Computed values

Within DD-r²SCAN, P on Si's site next to a vacancy of C in 4H-SiC (space group P63mc) (on the quasi-cubic site of C and the quasi-cubic site of Si, net spin 0 μB at charge +1 and 1 μB at charge 0, in a metastable form at charge +1) is found to have a (1+/0) donor level above the valence band of 2.15 eV and a (1+/0) donor level below the conduction band of 1.35 eV.
Within DD-r²SCAN, a vacancy of O next to interstitial H in monoclinic HfO2 (space group P21/c) (on the O site with 4 Hf neighbours at a mean 2.20 Å, net spin 0 μB at charge -1 and 1 μB at charge -2) is found to have a (1−/2−) double acceptor level above the valence band of 5.93 eV and a (1−/2−) double acceptor level below the conduction band of 0.65 eV.
Within DD-r²SCAN, the H$_{\mathrm{i}}$–W$_{\mathrm{Hf}}$ complex in HfZrO$_4$ (hafnium zirconate) (space group Pc, monoclinic) (spin state with total moment 1 μB for defect charge -2 and 0 μB for defect charge -3, metastable form of the defect at charge -3) is found to have a (2−/3−) triple acceptor level above the valence band of 5.77 eV and a (2−/3−) triple acceptor level below the conduction band of 0.56 eV.
Fe on Ga's site next to a vacancy of Ga in wurtzite GaN (space group P63mc) (in its lowest form at each charge) was studied in DD-r²SCAN (remark: the spin is unsure; not checked against measurements), where its (1+/0) donor level above the valence band equals 0.99 eV, its pressure coefficient of ε(+1/0) − E$_V$ equals -19 meV/GPa and its pressure coefficient of E$_C$ − ε(+1/0) equals 56 meV/GPa.
Within DFT-r2SCAN, C on Si's site next to interstitial Cl in diamond cubic Si (space group Fd-3m) (net spin 1 μB at charge 0 and 0 μB at charge -1, in a metastable form at charge -1) (remark: one charge would lose its carrier to a band; this method missed its lab check) is found to have a (0/1−) acceptor level above the valence band of 0.90 eV and a (0/1−) acceptor level below the conduction band of -0.13 eV.
The Zr$_{\mathrm{Al}}$–Ca$_{\mathrm{Al}}$ complex in wurtzite aluminium nitride (charge-state-specific ground-state geometry) was studied in DFT-HSE06 (remark: its two charges lie on unlike sites or axes; not checked against measurements), where its (1+/0) donor level above the valence band equals 0.62 eV, its pressure coefficient of ε(+1/0) − E$_V$ equals 3 meV/GPa and its pressure coefficient of E$_C$ − ε(+1/0) equals 41 meV/GPa.